Simulation summary

TiMoS2Se2 (P-6m2, no. 187), neutral oxygen in an interstitial position, 24-atom host supercell by PBE+D3(BJ) (remark: doubtful: the average over energy may be far from the value at the Fermi level itself, and can even change the other way) => density of states within about 0.4 eV of the Fermi level 0.262 states/eV per atom
LaTi2BiO6 (R32, no. 155), chlorine replacing oxygen (3-fold site), 1-in-18 replacement by LAK => density of states within about 0.4 eV of the Fermi level 0.443 states/eV per atom
ordered Sn0.25Ge0.375Si0.375 (Pm, no. 6) by GGA-PBE => density of states within about 0.4 eV of the Fermi level 0.099 states/eV per atom
ThNi (Pnma, no. 62), manganese replacing nickel (site 2 of 2), 1-in-16 replacement by r2SCAN+rVV10 => density of states within about 0.4 eV of the Fermi level 0.836 states/eV per atom
ordered HfGe0.5Si0.5Te (P-4m2, no. 115) by GGA-PBEsol => density of states within about 0.4 eV of the Fermi level 0.169 states/eV per atom
HfRhGe (P-62m, no. 189) by GGA-PBE => density of states within about 0.4 eV of the Fermi level 0.608 states/eV per atom
SnSi2Ge3 (P3m1, no. 156), neutral germanium vacancy (next to 4 Si), 24-atom host supercell by GGA-PBE => density of states within about 0.4 eV of the Fermi level 0.237 states/eV per atom
Pt2Ge (P31m, no. 157), aluminum replacing germanium (site 2 of 2), 1-in-9 replacement by WC => density of states within about 0.4 eV of the Fermi level 0.277 states/eV per atom